Computed values

Compound; Space group; System; Functional; Calculated bandgap energy [eV]
Sc4CSeS2; Imma, orthorhombic; Imma order with 46% unlike pairs; PBEsol; 0.00